First-principles data

ScZr4N5, (110)-oriented slab, ~10 Å thick ({210} of the parent cubic lattice), outermost N replaced by P by BEEF-vdW -> workfunction 4.59 eV
triclinic TiMo3Se7Te in P1 by rVV10 -> DOS within ~0.4 eV of EF 0.441 states/eV per atom
monoclinic MnPdCo3Ni3 in Pm by OFR2 -> DOS within ~0.4 eV of EF 1.018 states/eV per atom, spin polarization ratio near the Fermi energy -59.30 %, max. atomic spin moment ms 3.468 μB
MgGeP2 in I-42d, As substituting for P, 1 in 16 by DD-r²SCANH -> computed largest eigenvalue gap in the neighborhood of the Fermi level 2.255 eV, computed gap between the highest occupied and lowest unoccupied levels 2.255 eV [lab value: undoped MgGeP2 (sphalerite, F-43m): band gap 2.0 eV]
orthorhombic LaBi2Sb2(100) surface in Cmcm, 4.5 Å slab by DFT (PBEsol) -> workfunction 3.63 eV
Nb4Se7S in P3m1 by HSE06+D3(BJ) -> ΔHf -0.96 eV/atom
cubic Cr2Ir in Fd-3m, neutral iridium vacancy, 24-site supercell, μ_Ir at the Ir-rich limit by DFT (PBEsol) -> ΔEf 3.87 eV
D022 TaPd3, niobium incorporated on the tantalum sublattice, substitution level 1/9 by hybrid DFT (HSE06) -> DOS within ~0.4 eV of EF 0.286 states/eV per atom
orthorhombic Zr2InN(001) surface in Cmcm, 6.9 Å slab by hybrid DFT (HSE06) -> computed Eg 0.00 eV
tetragonal K2TiFeO6 in P4mm, niobium incorporated on the titanium sublattice, substitution level 1/4 by DFT (PBEsol) (remark: doubtful) -> spin polarization ratio near the Fermi energy 16.47 %
rhombohedral MgZnGa4O8 in R3m, neutral oxygen vacancy (next to 3 Ga and 1 Mg), supercell size: 28 atoms, reference: pure elements by MACE-MPA-0 (machine-learned potential) -> ΔEf 4.96 eV
monoclinic Ta4Se9S3 in Pm by r²SCAN+D3(BJ) -> D_calc 7.643 g/cm3, average nearest-neighbour interatomic distance 2.572 Å, unit cell dimension a 9.622 Å, lattice constant b 3.476 Å, c lattice constant 10.37 Å, cell angle beta (conventional cell) 106.5 deg
InAlPSb in Cc, (010) surface, 8.5 Å film by PBEsol+D3(BJ) -> electron affinity 3.85 eV
trigonal Sn2Pt2S5Se3 in P3m1, gallium incorporated on the platinum sublattice (next to 6 S), substitution level 1/6 by HSE06+D3(BJ) (remark: doubtful: it includes the strain energy of another functional's geometry) -> substitution energy E_sub -0.17 eV
hexagonal Ru3Rh in P6_3/mmc, manganese incorporated on the ruthenium sublattice, substitution level 1/18 by PET-OMat-S (machine-learned potential) -> substitution energy E_sub -0.18 eV
PoSe in P4/mmm by DFT (r2SCAN) -> bulk modulus 50 GPa
orthorhombic Mg5Ag2Zn in Pbam, nickel incorporated on the zinc sublattice, substitution level 1/4 by DFT (r2SCAN) -> unit cell dimension a 5.835 Å, lattice constant b 11.17 Å, c lattice constant 4.566 Å, average distance from the dopant site to its 8 nearest neighbors 2.699 Å, relative change in volume per atom -1.325 %
Cr3Si-type Ti3Pt, indium incorporated on the titanium sublattice, substitution level 1/24 by DFT (r2SCAN) -> substitution energy E_sub 0.48 eV
CBiO3, neutral carbon vacancy in a sheet, 40-atom host supercell by hybrid DFT (HSE06) (remark: doubtful) -> electron affinity 4.99 eV
monoclinic La2Ag2O5(100) surface in C2/m, 12.3 Å slab by DFT (r2SCAN) -> computed Eg 0.00 eV
TiCuAl6 in Cmmm by BEEF-vdW -> DOS within ~0.4 eV of EF 0.359 states/eV per atom
rhombohedral Mg2Pd3Sn2 in R3m by PET-OMat-S (machine-learned potential) -> GH 35.02 GPa, Hill-averaged Young's modulus 92.86 GPa, stiffness matrix element C11 143.0 GPa, stiffness matrix element C12 75.24 GPa, stiffness matrix element C13 54.49 GPa, stiffness matrix element C33 146.6 GPa
L12 VPt3, zinc incorporated on the platinum sublattice, substitution level 1/24 by PET-OMat-S (machine-learned potential) -> substitution energy E_sub 0.11 eV
chalcopyrite AIS in I-42d by DFT (r2SCAN) -> unit cell dimension a 5.892 Å, c lattice constant 11.33 Å, D_calc 4.842 g/cm3, average nearest-neighbour interatomic distance 2.500 Å, mean In–neighbor distance (4 nearest neighbors) 2.480 Å [lab value: a = 5.828, c = 11.19 Å (chalcopyrite, 298 K, low-temperature form), density 5 g/cm³ (chalcopyrite, low-temperature form)]